OFR2 predicts that Sr6AlGaO2 [Fm-3m] (remark: doubtful: the cell and its end members may not have kept one structure) has a formation energy referenced to the Pm3̄m phases of Sr₃GaO and Sr₃AlO of 0.797 meV atom⁻¹.